Calculated properties

[LDA] Ge₂CO₂ (I4̄m2) (remark: doubtful: it includes the strain energy of another functional's geometry): ΔE_f = -0.83 eV per atom
[PBE] BaNb2O6 (P-31m): ΔE_f = -2.87 eV per atom
[r2SCAN+rVV10] BiSbTe₃ (R3m) (remark: doubtful: it includes the strain energy of another functional's geometry): ΔE_f = -0.20 eV per atom
[PBE] YMn₆Sn₂Si₂Ge₂ (P6/mmm): ΔE_f = -0.26 eV per atom
[PBEsol] In₂Sb₂TeSe₅, sheet: ΔE_f = -0.31 eV per atom
[PBEsol] Cs₄PBr (R3̄m) (remark: doubtful: it includes the strain energy of another functional's geometry): ΔE_f = -0.75 eV per atom
[PBEsol] BaSeO3 (P21/m): ΔE_f = -1.95 eV per atom [measured: formation enthalpy -1040.6 kJ/mol (single crystal, 298 K)]
[PBE+D3] magnesium tin oxide MgSn₃O₄ (Cm), sheet, number of layers: 1 (remark: doubtful: it includes the strain energy of another functional's geometry): ΔE_f = -1.43 eV per atom